Within PBEsol, SrC2N2S2 in C2/c, #15 (-0.8% uniaxial strain along [010]) is found to have a calculated energy gap of 3.66 eV. Within PBE0@PBE, α-CaF2 (+1% uniaxial strain along [001], other dimensions held) is found to have a calculated energy gap of 9.92 eV. When unstrained CaF2 (Fm-3m) is measured, the band gap is 11.8 eV (indirect). Within PBEsol, Ti3SeS2 in Cm, #8 (+1.6% uniaxial strain along [100], other dimensions held) is found to have a calculated energy gap of 0.00 eV. Pb2Rh intermetallic in I4/mcm, #140 was studied in optB88-vdW, where its calculated energy gap equals 0.00 eV. As measured, Pb2Rh (I4/mcm) has a band gap of 0 eV (C16, a metal, no gap). Within HSE06@PBE, LaYAl2O6 (lanthanum yttrium aluminum oxide) in P4/mmm, #123 (at 1.5 GPa) is found to have a calculated energy gap of 4.91 eV. PtNiSi2 in Pmc21 was studied in LDA (VWN), where its calculated energy gap equals 0.00 eV. Na9Sn4 intermetallic in Cmcm, #63 was studied in LDA, where its calculated energy gap equals 0.00 eV. LaBiLu2O6 in P-3m1 was studied in PBEsol0, where its calculated energy gap equals 2.85 eV. Within PBE, beta-TaNO (+1.6% biaxial strain in the (010) plane) is found to have a calculated energy gap of 1.98 eV. Experiment gives unstrained TaNO (P21/c) a band gap of 2.5 eV (approximate value). ZnSe (zinc selenide) in P6_3mc, #186 (on the lattice of ZnS) was studied in HSE06@PBE, where its calculated energy gap equals 3.11 eV. In the lab, ZnSe (F-43m) shows a band gap of 2.7 eV (p-type). Within LDA, In2YAlN4 (indium yttrium aluminum nitride) in C2, #5 is found to have a calculated energy gap of 1.29 eV. WMoO6 (tungsten molybdenum oxide) in P2_1, #4 (-1.5% uniaxial strain along [010]) was studied in PBE, where its calculated energy gap equals 1.49 eV. Within PBEsol, GeSi3C4 in Cm, #8 (+4.5% shear strain between [001] and [010]) is found to have a calculated energy gap of 1.79 eV. HfSiO4 in I4_1/amd, #141 was studied in HSE06@PBE, where its calculated energy gap equals 7.43 eV. Measurements on HfSiO4 (amorphous) find a band gap of 6.0 eV. TaNbC in P-3m1 (+1.5% biaxial strain in the (11-20) plane, other dimensions held) was studied in optB86b-vdW, where its calculated energy gap equals 0.00 eV. CdSiS2 in P-6m2, #187 was studied in LDA (remark: doubtful: so small a gap may close between the k-points), where its calculated energy gap equals 0.05 eV.